## Ag4Al2CuZn in Cmmm
N12 results
formation energy: -0.04 eV/atom

## ordered Al0.25In0.75Te2 in Cm
r2SCAN+D3(BJ)+SOC results
remark: doubtful: it includes the strain energy of another functional's geometry
formation energy: -0.28 eV/atom

## MgCd2HgTe4 in Amm2
r2SCAN+D3(BJ) results
formation energy: -0.56 eV/atom

## Zn2TiO4 in Pbam
PBEsol results
remark: doubtful: two programs disagree under PBEsol
formation energy: -2.12 eV/atom
measured: Zn2TiO4 (spinel, Fd-3m): formation enthalpy -1652.1 kJ/mol (298.15 K)